Compound & Space group & Case & Theory & Remark & Result \\
\hline
aqueous cleavage of the Si-Si bond of SiH2-SiH2 in the ring SiH2(SiH2)3 (a cluster model of amorphous silicon) by water & - & 3 additional explicit water molecules, pure water, direct pathway without an adduct & LC-ωPBE-D3(BJ)/SMD//B3LYP-D4 & this method missed its lab check & ΔG‡(25 °C, largest rise from reactants or any earlier minimum) 105.7 kJ mol⁻¹; log10 k (Eyring, per bond, k in s⁻¹, 25 °C, pure water) -5.7 \\
the first transition state in the aqueous oxidation of the Si-Si bond of Si(OH)3-SiH3 (a cluster model of silicon) by HO2⁻ & - & 1 further explicit water, etchant at 1 mol/L, multistep oxidation; at this point: Si-O forms & ωB97M-V/SMD//B3LYP-D4 & - & Si-Si WBO (bond to leaving group) 0.88; intrinsic atomic orbital partial charge on the central silicon atom 1.54 e; IAO partial charge of the leaving silicon atom 0.27 e; Wiberg bond index (WBI) for the incipient Si–O bond 0.18 \\
the reaction Mo(CH2CHCH2)Cp(CO)2* + O* → Mo(CH2CHCH)Cp(CO)2* + OH* on Mo(110) & - & - & harmonic transition-state theory on optB88-vdW//rev-vdW-DF2 & the same calculation in rev-vdW-DF2 missed its lab check on barriers & log10 of the forward rate constant in site⁻¹ s⁻¹ at 200 °C and unit coverages -3.9; log10 of the forward rate constant in site⁻¹ s⁻¹ at 300 °C and unit coverages -0.9; log10 of the forward rate constant in site⁻¹ s⁻¹ at 400 °C and unit coverages 1.2; log10 of the reverse rate constant in s⁻¹ at 300 °C, per site at unit coverages -1.3 \\
wz-GaN:Ca,Ge with 8.33% Ca and 8.33% Ge as percentages of all cation sites & - & zero external stress, random alloy modelled by one Ga40Ca4Ge4N48 SQS & hybrid DFT (HSE06) & not checked against measurements & unit-cell dimension a 3.226 Å; c lattice parameter 5.235 Å \\
CoSi2 & Fm-3m & randomly placed P atoms on Si sites, Si-site fraction 9%, overall site fraction 5.8/100, no phonons, direction-averaged & PBEsol + Kubo-Greenwood & not checked against measurements; the extrapolation to zero broadening is over 20% unsure & ρ_0 4.3 uOhm cm; concentration-normalised residual resistivity of the defects 0.74 μΩ cm per % of sites \\
HfO2:Ti (Pca2₁, Ti on 6.25% of cation sites) & - & unstressed, one Hf30Ti2O64 special quasi-random structure, single-domain, long axis labelled 1, positive 3 along the polarization relative to the fluorite parent phase & r²SCAN+rVV10 & not checked against measurements & 33 component of the piezoelectric strain tensor d -2.1 pm/V; 31 component of the piezoelectric strain tensor d -4.4 pm/V; 32 component of the piezoelectric strain tensor d -2.1 pm/V; 15 component of the piezoelectric strain tensor d -4.1 pm/V; 24 component of the piezoelectric strain tensor d 6.7 pm/V; effective thin-film piezoelectric constant d33,f, clamped in plane, along c -3.90 pm/V \\
BuOH adsorbed on TiN(111), with a full layer of O in the places of the next N & - & intact molecule, surface coverage 1.08 nm^-2 & r²SCAN+rVV10 & an idealized termination; a bond of the surface opens & surface deformation energy 1.40 eV; ΔE_def of the adsorbate 0.08 eV; E_int between the deformed adsorbate and surface -2.22 eV; nonlocal vdW term of the adsorption energy -0.29 eV \\
hydrogen-terminated silicon (111) surface (one H per topmost atom) after replacing 0.9 hydrogen atoms per square nanometer with fluorine & - & recoil ejection of F from the surface, PKA: outermost F with 1 F–Si bond to the surface, E_PKA = 6.639 eV, direction: outward normal, cell: 1.15 nm², temperature: 0 K, one trajectory & r²SCAN molecular dynamics & - & instantaneous E_k of F in the surface-normal direction at 6.88 fs 5.00 eV; instantaneous E_k of F in the surface-normal direction at 15.17 fs 3.19 eV; instantaneous E_k of F in the surface-normal direction at 24.17 fs 2.06 eV; instantaneous E_k of F in the surface-normal direction at 36.17 fs 1.37 eV; instantaneous E_k of F in the surface-normal direction at 51.17 fs 1.04 eV \\
bare Ir(111) slab & - & Ru atom (in C14H17Ru; bonded to 6 C, and to 3 Ir of the surface) of reacted Ru(EtCp)2 (split into C14H17Ru (on Ir) and H (on Ir)), areal coverage of 0.98 per square nanometer & RPBE ΔSCF on r²SCAN+rVV10 geometries & its lab check passed, but had no case like this; its calibration, in a metal, may not carry over; other products may be lower; less sure for a transition metal in a compound & Fermi-referenced Ru 3d5/2 XPS binding energy calibrated to a single measured peak 279.93 eV \\
Os2LuSi2 & I4/mmm & (101) single crystal, transport along [010], fully diffuse surface scattering (p = 0) & r²SCAN + a Boltzmann size-effect model & not checked against measurements; its bulk resistivity comes from a calculation that missed its lab check & film resistivity ρ at t = 5 nm, T = 295 K 38.3 uOhm cm; film resistivity ρ at t = 10 nm, T = 295 K 29.7 uOhm cm; film resistivity ρ at t = 20 nm, T = 295 K 25.3 uOhm cm \\
an isolated pair of neutral H and Sb atoms & - & lowest electronic state found, spin-unrestricted & scalar-relativistic r²SCAN & - & mean-square total spin ⟨S²⟩ at a distance of 0.6 Å 2.01; mean-square total spin ⟨S²⟩ at a distance of 0.7 Å 2.01; mean-square total spin ⟨S²⟩ at a distance of 0.8 Å 2.01; mean-square total spin ⟨S²⟩ at a distance of 0.9 Å 2.01; mean-square total spin ⟨S²⟩ at a distance of 1 Å 2.01; mean-square total spin ⟨S²⟩ at a distance of 1.1 Å 2.01 \\
Cu(111) (clean surface) & - & reaction [C8H17S]* + HfCp(NMe2)3 → NMe2* + [C8H17S]Hf(C5H5)(NMe2)2 (HfCp(NMe2)3 = (cyclopentadienyl)tris(dimethylamido)hafnium) at a full inhibitor layer of 1-octanethiol (bound by OctSH → C8H17S* + ½ H2; 6.1 per nm²), less one molecule per cell,, surface cell area 1.48 nm² & rev-vdW-DF2//r²SCAN+rVV10 & not checked against measurements; a lower path may exist; from a constrained structure, not a true saddle & transition-state energy relative to the separated reactants 6.30 eV; surface reaction barrier starting from the adsorbed state 6.80 eV \\
amorphous indium gallium zinc oxide with an atomic ratio of In:Ga:Zn = 2:1:1 & - & O atom (of a hydroxyl; neighbours Zn at 1.98 Å (which has 5 O), In at 2.06 Å (5 O); H at 0.985 Å; 0.98 Å from the defect) at interstitial H (charge +1; as a hydroxyl; nearest metals Zn at 2.5 Å, In at 2.5 Å, In at 2.6 Å, Ga at 2.7 Å and In at 3.1 Å) & r²SCAN ΔSCF & a learned potential made the glass; without the cell's charged background, about 0.2 eV higher per unit of positive charge & O 1s core-level binding energy shift relative to the O average in the defect-free film 0.95 eV \\
La-doped 180° (010) domain wall (La on the Hf site) in the polar orthorhombic Pca2_1 phase of Hf0.5Zr0.5O2 & - & tetragonal distortion pattern retained, polar layers in registry, cations ordered in alternating (001) planes, q = -1, defect at fractional coordinates (0, 0, 0) of the nonpolar parent, 53 Å² of wall per defect, wall migration without O atoms leaving their cation tetrahedra & r²SCAN on r²SCAN+rVV10 geometries & not checked against measurements; the wall slides freely from some places; a well on the path isn't counted; uncorrected for its images' field, which can attract the wall & overall energy barrier for the domain wall to pass the defect, easier direction 0.335 eV; overall barrier to wall passage through the defect, higher-barrier direction 0.500 eV \\
amorphous Ga2O3 & - & O atom (bonded to 3 Ga; 3.43 Å from the defect) at an O vacancy (charge 0; the missing O was bonded to 3 Ga; nearest metals Ga at 1.5 Å, Ga at 1.7 Å, Ga at 2.0 Å, Ga at 2.8 Å and Ga at 3.1 Å) & HSE06 on r²SCAN geometries & such values missed their lab check; a learned potential made the glass & ¹⁷O quadrupole coupling C_Q (eQV_zz/h) 6.46 MHz \\
180° wall with an (010) wall plane in the polar o-phase (Pca2_1) of ZrO2 & - & with the tetragonal pattern kept and the polar layers in register, under +1% biaxial strain normal to the polar axis & r²SCAN+rVV10 & not checked against measurements & theoretical electronic band gap (of a single domain, on the supercell's k-mesh) 4.40 eV; theoretical electronic band gap (with the walls, on the supercell's k-mesh) 4.36 eV; E_VBM − E_VBM(single domain) 0.08 eV; conduction band minimum relative to that of a single domain 0.03 eV \\
SiH3Br adsorbed on Si-terminated C54-TiSi2(111) & - & - & RPBE//rev-vdW-DF2 & the same calculation in rev-vdW-DF2 missed its lab check; a pose with a barely broken bond is lower; some starts fell apart, so it may be short-lived & adsorption energy, with more negative values meaning stronger binding 0.15 eV; formation energy referenced to gas-phase SiH4, HBr and H2 -0.53 eV \\
a-InGaZnO4 obtained at a quenching rate of 270 K ps⁻¹ & - & O atom (bonded to 2 In, 1 Ga and 1 Zn at 1.83 to 2.27 Å), undefected host, quenched structure no. 6 & DFT (r2SCAN) & such values missed their lab check; a learned potential made the glass & ¹⁷O quadrupole coupling C_Q (eQV_zz/h) -1.54 MHz; asymmetry η_Q of the quadrupole coupling tensor 0.85 \\
gas-phase dissociative attachment (e + P(NH2)3 → NH2⁻ + P(NH2)2) & - & - & ωB97M-V//ωB97X-D3(BJ) & not checked against measurements & 0 K thermochemical threshold energy 2.87 eV \\
W(110) (clean surface) & - & reaction Ru(tmm)(CO)3 → C7H5O3Ru* + H* (by C-H scission; Ru(tmm)(CO)3 = tricarbonyl(trimethylenemethane)ruthenium) at a full inhibitor layer of aniline (bound by aniline → C6H6N* + ½ H2; 2.0 per nm²), surface cell area 1.48 nm² & optB88-vdW//r²SCAN+rVV10 & not checked against measurements; no path to this product was searched & ΔE, separated reactants → adsorbed products -1.76 eV \\
a free-standing (100) film of 6 cation layers cut from cubic (fluorite, Fm-3m) CeO2 & - & with 4 H2O taken up on each face per 29 Å² cell & one-shot HSE06 on r²SCAN+rVV10 orbitals and geometries & not checked against measurements; some molecules are loosely bound and turn easily; sensitive to the arrangement of H; one-shot gaps come out too wide in this compound; the k-mesh can miss a band edge & electron affinity from the bulk CBM, averaged over both surfaces 3.40 eV \\
alpha-quartz SiO2 & P3221 & F on O's site next to Ge on Si's site, charge 0, spin 1/2, about C1 symmetry, nucleus: O with 2 Si at 1.61 to 1.62 Å, 2.8 Å from the atom with the most spin & r²SCAN on HSE06 geometries & in a test radical the isotropic part was over 25% off the all-electron value & isotropic ¹⁷O hyperfine constant A_iso -67.2 MHz; electron–nuclear dipolar coupling constant T for ¹⁷O (A∥ = A_iso + 2T) -9.18 MHz \\
interfacial Ta in the Cu(111)/Ti-TiN(111) coincidence interface (Ti-terminated TiN) & - & solute at the most stable interstitial site, one per 0.66 nm², 4:3 coincidence cell, 30° rotation, TiN strained by -2.4% and -2.4% & DFT (r2SCAN) & not checked against measurements; an idealized interface, with no sites tried inside the TiN & segregation energy from substitutional solution in bulk copper (negative when the solute is bound) 0.86 eV \\
NH2/NH-terminated β-Si3N4(0001) (6.0 NH2 nm⁻², 6.0 NH nm⁻²) & - & band of the symmetric N-H stretch of NH2 bonded to Si (one mode per cell) at the reacting site after the step N-H* + MoF6 → N-MoF5* + HF, 1.5 nm² surface cell & DFT-PBEsol & such values missed their lab check in r2SCAN+rVV10; the product may have lower forms & ω_harm 3405 cm⁻¹ \\